{"formula": "BaLaF5", "sg": "P4/mmm", "xc": "DFT-r2SCAN", "mass per unit volume [g/cc]": 5.66, "formation energy with respect to competing phases [meV per atom]": 29, "cohesive energy [eV atom⁻¹]": 5.83}
{"formula": "KFeGeO4", "sg": "P63", "xc": "r2SCAN+U", "mass per unit volume [g/cc]": 3.35}
{"formula": "La5Cu4P4O4Cl2", "sg": "I4/mmm", "xc": "DFT-r2SCAN", "mass per unit volume [g/cc]": 5.94, "formation energy with respect to competing phases [meV per atom]": 2, "cohesive energy [eV atom⁻¹]": 5.48, "total DOS at the Fermi energy [per eV per atom]": 0.22}
{"formula": "Pt4Cu3Al", "sg": "I4/mmm", "xc": "DFT-r2SCAN", "mass per unit volume [g/cc]": 15.24, "cohesive energy [eV atom⁻¹]": 5.21, "total DOS at the Fermi energy [per eV per atom]": 0.37}
{"formula": "CoF3", "sg": "C2/m", "expt.": "CoF3 (R-3c): density 3.89 g/cm³ (293 K)", "xc": "r2SCAN+U", "mass per unit volume [g/cc]": 3.79, "formation energy with respect to competing phases [meV per atom]": 7}
{"formula": "SrBr2 (strontium dibromide)", "sg": "Pnma", "expt.": "SrBr2 (P4/n): density 4.22 g/cm³ (288 to 298 K), cohesive energy 264.7 kcal/mol", "xc": "DFT-r2SCAN", "mass per unit volume [g/cc]": 3.90, "formation energy with respect to competing phases [meV per atom]": -829, "cohesive energy [eV atom⁻¹]": 3.91}
{"formula": "RbNbF6 (rubidium hexafluoroniobate(V))", "sg": "P42/mcm", "xc": "DFT-r2SCAN", "mass per unit volume [g/cc]": 3.29, "formation energy with respect to competing phases [meV per atom]": -59, "cohesive energy [eV atom⁻¹]": 4.96}
{"formula": "TlYbI3", "sg": "R-3", "xc": "DFT-r2SCAN", "mass per unit volume [g/cc]": 5.22, "formation energy with respect to competing phases [meV per atom]": 22, "cohesive energy [eV atom⁻¹]": 2.91}
{"formula": "AgCuS (copper silver sulfide)", "sg": "P213", "expt.": "AgCuS (stromeyerite, Cmcm): density 6.26 g/cm³ (from X-ray cell)", "xc": "DFT-r2SCAN", "mass per unit volume [g/cc]": 6.71, "formation energy with respect to competing phases [meV per atom]": 60, "cohesive energy [eV atom⁻¹]": 3.37, "total DOS at the Fermi energy [per eV per atom]": 0.02}
{"formula": "V2CH", "sg": "Pbcn", "xc": "DFT-r2SCAN", "mass per unit volume [g/cc]": 5.77, "cohesive energy [eV atom⁻¹]": 5.33, "total DOS at the Fermi energy [per eV per atom]": 0.47}
{"formula": "LiMn2CrO6", "sg": "R3", "xc": "DFT-PBE", "mass per unit volume [g/cc]": 4.70, "formation energy with respect to competing phases [meV per atom]": 33, "cohesive energy [eV atom⁻¹]": 5.08}
{"formula": "Cs2Ba3I8", "sg": "C2", "xc": "r2SCAN+rVV10", "mass per unit volume [g/cc]": 4.34, "cohesive energy [eV atom⁻¹]": 3.48}
{"formula": "BiPuTe", "sg": "I4/mmm", "xc": "r2SCAN+rVV10", "mass per unit volume [g/cc]": 10.55, "formation energy with respect to competing phases [meV per atom]": 23, "cohesive energy [eV atom⁻¹]": 3.95, "total DOS at the Fermi energy [per eV per atom]": 0.19}
{"formula": "LiSrAs", "sg": "P-62m", "xc": "DFT-r2SCAN", "mass per unit volume [g/cc]": 3.90, "formation energy with respect to competing phases [meV per atom]": 30, "cohesive energy [eV atom⁻¹]": 3.26}
{"formula": "Nb6BS3", "sg": "P6322", "xc": "DFT (LDA)", "mass per unit volume [g/cc]": 7.30, "total DOS at the Fermi energy [per eV per atom]": 0.91}
{"formula": "Eu2SiO4 (europium(II) orthosilicate)", "sg": "C2221", "expt.": "Eu2SiO4 (monoclinic, P21/c): density 6.67 g/cm³ (single crystal, 293 K)", "xc": "r2SCAN+rVV10", "mass per unit volume [g/cc]": 6.62, "formation energy with respect to competing phases [meV per atom]": 65, "cohesive energy [eV atom⁻¹]": 6.23}